{"formula": "HF adsorbate on Ge(111) with a complete Ge–H termination layer", "case": "not dissociated, surface concentration 0.80E14 cm-2", "xc": "r2SCAN+rVV10", "remark": "not checked against measurements", "adsorption energy E_ads (negative = exothermic) [eV]": -0.16}
{"formula": "SF6 adsorbed on amorphous SiO2 with 4.1 Si-CH3 per nm²", "case": "coverage 0.69 per nm², intact", "xc": "r2SCAN+rVV10", "remark": "one small patch, and a learned potential made the glass", "minimum non-bonding separation of adsorbate F from surface C [angstrom]": 3.00, "largest change in sulfur-fluorine bond length on adsorption [angstrom]": -0.008}
{"formula": "ScNiGe", "sg": "Pnma", "case": "r²SCAN geometry, b < a < c setting", "xc": "HSE06", "ballistic-limit conductance per cross-sectional area, current crossing the (111) plane [×10¹⁵ S/m²]": 0.516}
{"formula": "H2O on unpassivated InP(110)", "case": "not dissociated, surface concentration 0.68E14 cm-2", "xc": "RPBE-D3//r2SCAN+rVV10", "remark": "the same calculation in r2SCAN+rVV10 missed its lab check", "adsorption energy E_ads (negative = exothermic) [eV]": -0.76}
{"formula": "Rh", "sg": "Fm-3m", "case": "substitutional nickel impurity", "xc": "r2SCAN", "remark": "it's magnetic in only some functionals", "relaxation volume in a 216-site supercell [Å3]": -2.5, "shortest defect–Rh distance [angstrom]": 2.67, "Bader charge on the Ni point-defect atom [e]": 0.26, "local magnetic moment of the Ni defect atom, positive when parallel to the cell's total moment [Bohr magnetons]": 0.82}
{"formula": "amorphous indium-zinc oxide (1:3 In:Zn)", "case": "O atom (bonded to 4 Zn; 3.03 Å from the defect) at interstitial H (charge -1; as a hydroxyl; nearest metals Zn at 2.2 Å, Zn at 2.4 Å, Zn at 2.4 Å, In at 2.6 Å and Zn at 2.7 Å)", "xc": "HSE06 on r2SCAN geometries", "remark": "such values missed their lab check; a learned potential made the glass; it may ionize in a larger cell; metals trap two of the electrons, and in HSE06 such forms are almost never as stable as charge +1; includes a lasting rearrangement of the glass", "¹⁷O quadrupole coupling constant (C_Q) [MHz]": -3.12}
{"formula": "amorphous In-Ga-Zn oxide (In:Ga:Zn = 3:1:2)", "case": "In atom (bonded to 5 O; 3.98 Å from the defect) at interstitial H (charge -1; as a hydroxyl; nearest metals In at 2.4 Å, In at 2.5 Å, Ga at 2.6 Å, Zn at 2.7 Å and Zn at 2.8 Å)", "xc": "HSE06 on r2SCAN geometries", "remark": "such values missed their lab check, which had only other elements; a learned potential made the glass; metals trap two of the electrons, and in HSE06 such forms are almost never as stable as charge +1; the sign means little, as η is near 1", "¹¹⁵In quadrupolar coupling constant C_Q [MHz]": 157}
{"formula": "Al", "sg": "Fm-3m", "case": "B-N interstitial pair, 108-atom host supercell", "xc": "RPBE on rescaled r2SCAN geometries", "remark": "not checked against measurements; takes r2SCAN's k-mesh correction, which is too large for this functional", "E_b of the most stable configuration found (E_b > 0 for attraction) [eV]": 0.211}
{"formula": "amorphous In-Ga-Zn oxide (In:Ga:Zn = 4:1:1)", "case": "O atom (of a hydroxyl; neighbours In at 2.18 Å (which has 6 O), In at 2.18 Å (6 O), In at 2.27 Å (6 O); H at 0.980 Å; 0.98 Å from the defect) at interstitial H (charge -1; as a hydroxyl; nearest metals Zn at 2.3 Å, In at 2.5 Å, In at 2.6 Å, In at 2.6 Å and In at 2.8 Å)", "xc": "LAK on r2SCAN geometries", "remark": "such values missed their lab check; a learned potential made the glass; it may ionize in a larger cell; metals trap two of the electrons, and in HSE06 such forms are almost never as stable as charge +1", "¹⁷O quadrupole coupling constant (C_Q) [MHz]": -6.67, "EFG asymmetry parameter η": 0.29}
{"formula": "substitutional In at the Si site 0.3 Å below the Ni/Si-terminated NiSi(111) surface", "case": "c > a > b cell setting", "xc": "rev-vdW-DF2", "remark": "this method missed its lab check on pure metals", "ΔE for host + InH3(g) → host with In in place of one Si + 3/2 H2(g) + Si(s) [eV]": -2.08, "segregation energy relative to the equivalent site 4.9 Å below the surface (negative if this site is favored) [eV]": -1.27}
{"formula": "Ti(HN(CH3)2)(N(CH3)2)(NH) adsorbed on N/Ti-terminated TiN(100)", "xc": "rev-vdW-DF2", "net charge of the adsorbed species by Bader analysis [e]": 0.12, "change in work function due to adsorption of one adsorbate per 1.07 nm² [eV]": -0.91, "highest harmonic vibrational frequency of the adsorbate [cm^-1]": 3446}
{"formula": "clean Cu(111) vs. methylated amorphous SiO2 as a proxy for SiOCH, with Si-CH3 and OH densities of 2.8 and 1.4 nm⁻²", "case": "initial uptake of RuO4 after the inhibitor methanesulfonic acid (100 Pa; a full layer wherever it stays), P_prec = 10 Pa", "xc": "transition-state theory on optB88-vdW//r2SCAN+rVV10 (no better than guessing on published processes)", "remark": "r2SCAN+rVV10 missed its lab check on sticking probabilities; first steps on ideal surfaces, not a film's selectivity; one patch of a glass that a learned potential made; the slab may have a lower form; this approach missed its lab check on selectivity; uptake on Cu(111) is rough; uptake on SiOCH may be too low", "lg of the substrate-to-substrate uptake rate ratio, Cu(111) divided by SiOCH, T = 150 °C": -1.5}